Simulation summary

magnesium-doped GaP with a dopant concentration of 10^18.25 cm⁻³, grown at 850 °C and anion share 0.7 / r2SCAN / log₁₀(p/cm⁻³): 18.15 / acceptor ionisation energy: 0.0392 eV / log10 of the compensating charge density in e/cm³: 12.98 / supersaturation expressed as a chemical potential difference: -0.289 eV
orthorhombic CaI₃Rb (Pnma) / HSE06 / calculated band gap: 4.53 eV
Cs3Cu4Se4 (C2/m) / PBE / theoretical density: 5.03 g/cc / energy above the lowest-energy combination of other phases: 0 meV/atom / cohesive energy: 3.05 eV/atom / Fermi-level density of states: 0.21 per eV per atom
cadmium-doped GaSe with a dopant concentration of 10^18.1 cm⁻³, annealed at 575 °C after growth at 900 °C, an anion share of 1 and a hydrogen partial pressure of 10^−2 bar / HSE06 with PBEsol spin-orbit shift / acceptor ionisation energy: 0.256 eV